Calculated properties

At the r²SCAN level, a La_Dy center in dysprosium(III) oxide (Ia-3) (on the 8a site with 6 O neighbours at a mean 2.28 Å) shows a number of unpaired non-4f electrons (q = 0) of 0.0 and a number of unpaired non-4f electrons (q = -1) of 1.
According to rev-vdW-DF2, the reaction Ni(CH2CHCH2)(Cp)* → Ni(CH2CHCH)(Cp)* + H* on Al/Ni-terminated NiAl(110) precovered with 2.1 CH2CHCH2 per nm² (0.94 nm² cell) has a transition-state C–H bond length for the bond being broken of 1.71 Å, a rigid-slab imaginary frequency at the first-order saddle point, given as a positive number of 683 1/cm, a q_ads(TS), net Bader charge of -0.56 e and a zero-point energy contribution to the forward activation barrier of -0.19 eV.
At the r2SCAN with semicore states level, an O atom (bonded to 2 Ga and 1 Zn at 1.80 to 1.92 Å) in amorphous In-Ga-Zn oxide (In:Ga:Zn = 1:3:2) (defect-free, quenched sample 2) (remark: such values missed their lab check; a learned potential made the glass) shows a ¹⁷O quadrupolar coupling constant C_Q of 5.39 MHz.
According to RPBE//rev-vdW-DF2, the reaction CNH* → NH* + C* on N-terminated ε-TaN(10-11) has a forward barrier E_a,fwd, referenced to the adsorbed reactant of 1.42 eV.
At the HSE06 (relaxed in HSE06) level, an O vacancy in amorphous In-Ga oxide (In:Ga = 3:1) (180-atom sample no. 1, Fermi level at the conduction band minimum, against ½O2) (remark: a learned potential made the glass; not checked against measurements; corrected for the glass's own relaxation) shows a formation energy E^f[X^q] of the lowest-energy site, q = 0 of 2.27 eV.
According to RPBE//r2SCAN+rVV10, tricarbonyl(2,3-dimethylbutadiene)ruthenium adsorbed on bare Pt(111) (1.07 nm² cell) (remark: not checked against measurements; its electronic state is in doubt; the adsorbed molecule has a nearly broken bond) has an adsorption energy for molecular (undissociated) adsorption, negative if favourable of -0.09 eV.
According to transition-state theory on rev-vdW-DF2//r2SCAN+rVV10, the reaction O-H* + MoCl5 → O-MoCl4* + HCl (with that O pulled off the surface) on OH-terminated a-MoO3 (4.1 OH/nm²) as a model for molybdenum native oxide (1.46 nm² cell, gas at 10 Pa) (remark: this method missed its lab check on sticking probabilities; an upper limit; from a constrained structure, not a true saddle; one patch of a glass that a learned potential made; with estimated vibrations) has an Arrhenius E_a of the reaction from the adsorbed state at 250 °C of 0.80 eV, a common logarithm of the forward reaction rate coefficient (per second, from the adsorbed state) at 250 °C of 5.3 and a log10 of the reactive uptake coefficient at 250 °C of -3.5.
At the one-shot HSE06 on r2SCAN+rVV10 orbitals and geometries level, a slab model of the monoclinic ZrO2 (100) surface (P21/c, free-standing, 6 cation layers) (with 1 HF taken up on each face per 28 Å² cell) (remark: not checked against measurements; sensitive to the arrangement of H; the k-mesh can miss a band edge) shows a bulk-referenced electron affinity (average of the two surfaces) of 3.65 eV.